Q: What does scalar-relativistic ωB97M-V give for a two-atom system of uncharged Mn and W in free space (lowest-energy state found, separate α and β spatial orbitals) (remark: unlike r2SCAN's)?
A: The N<sub>α</sub> − N<sub>β</sub> at R = 0.7 Å is 1.

Task: estimate the scalar-relativistic r2SCAN result for a two-atom system of uncharged S and Ir in free space (lowest-energy state found, separate α and β spatial orbitals).
Answer: N<sub>α</sub> − N<sub>β</sub> at R = 0.7 Å 1, N<sub>α</sub> − N<sub>β</sub> at R = 0.8 Å 1, N<sub>α</sub> − N<sub>β</sub> at R = 0.9 Å 3, N<sub>α</sub> − N<sub>β</sub> at R = 1 Å 3, N<sub>α</sub> − N<sub>β</sub> at R = 1.1 Å 3 and N<sub>α</sub> − N<sub>β</sub> at R = 1.2 Å 1